## Pd5AgP(100) surface [P4/mmm], outermost layer Pd3P, subsurface Pd2Ag and, on the other side, outermost layer Pd2Ag, subsurface Pd3P
DFT (r2SCAN) results
mean surface excess energy per unit area: 1.43 J/m^2
mean direction-averaged surface stress (tensile positive): 1.9 N/m

## Hf5S8(20-1) surface [C2/m], outermost layer 4 S, subsurface 4 Hf and, on the other side, outermost layer Hf, subsurface 4 S
DFT (r2SCAN) results
mean surface excess energy per unit area: 0.72 J/m^2
mean direction-averaged surface stress (tensile positive): -0.5 N/m